Calculated properties

HfTi2P4 (hafnium titanium phosphide) (Immm) | SCAN+rVV10 | mean atomic volume 15.4 Å3/atom
ordered Cd0.375Hg0.25Zn0.375S (P3m1), -0.5% uniaxial strain along [0001] | PET-MAD-S 1.6+D3(BJ) (machine-learned potential) | mean atomic volume 22.9 Å3/atom
In5N2PAs2 (Imm2) | PET-MAD-S 1.6 (machine-learned potential) | mean atomic volume 21.9 Å3/atom
intermetallic BaSr4Ca4 (I4/mmm) | HSE | mean atomic volume 52.1 Å3/atom
Na2ZnTiTe4 (sodium zinc titanium telluride) (I-4) | HSE | mean atomic volume 35.1 Å3/atom
LiHoO2 (lithium holmium oxide) (R-3m) | SevenNet-0 (machine-learned potential) | mean atomic volume 12.4 Å3/atom
Ca2Ir4InGe3 (calcium iridium indium germanide) (P-4m2) | HSEsol | mean atomic volume 18.2 Å3/atom
NaBaVF6 (sodium barium vanadium fluoride) (P312), -1% biaxial strain in the (0001) plane | SevenNet-l3i5 (machine-learned potential) | mean atomic volume 17.1 Å3/atom